Calculated properties

With HSE06, we obtain for Cs₃Fe₂F₉ in P6₃/mmc an electronic contribution to the dielectric constant of 2.28, an optical index n of 1.51, a birefringence of 0.010, a reflectivity below the band gap of 0.041 and a clamped-ion polarisability of 18.4 Å³ per formula unit.

Calculations on Ba₃NF₃ in P2₁/m with r²SCAN yield an electronic contribution to the dielectric constant of 3.61, an ionic dielectric constant of 24.0, an optical index n of 1.90, a birefringence of 0.152, a reflectivity below the band gap of 0.096 and a clamped-ion polarisability of 17.7 Å³ per formula unit.